Computed values

Formula	Symmetry	System	Method	Remark	Result
TaCo2B2	I4/mmm, #139	-	DFT-HSE06	-	calculated band gap 0.00 eV
Mg3GeSe4	I-42m, #121	-	HISS	-	calculated smallest direct gap 2.718 eV
BaPd2Zn2	Fmmm, #69	-	SOGGA11	-	calculated band gap 0.00 eV
LuCoH6	R-3m	-	DFT-PBEsol	-	lowest optical phonon at the zone centre (negative if imaginary) 73.69 cm⁻¹; mean electronic relative permittivity 9.575; long-wavelength refractive index (mean over directions) 3.094; birefringence (extraordinary less ordinary index) 0.153
Au2In2TeSe3	C2, #5	-	DFT (LDA)	doubtful: it includes the strain energy of another functional's geometry	energy of formation -0.19 eV/atom
CdZn2STe2	I-4m2, #119	+1.5% uniaxial strain along [001]	vdW-DF-C09	-	calculated smallest direct gap 0.841 eV
Y2CuGa	Fm-3m, #225	-	WC	-	density of states within about 0.2 eV of the Fermi level 0.816 states/eV per atom; mean Fermi velocity 2.366 10⁵ m/s
MnGaP2O8	C2, #5	-	DFT-PBEsol	-	shear modulus (Hill average) 24.73 GPa; Young's modulus (Hill average) 55.04 GPa; largest spin moment on one atom 3.195 μB; Poisson's ratio (Hill average) 0.113; longitudinal speed of sound in a polycrystal 4.230 km/s; transverse speed of sound in a polycrystal 2.794 km/s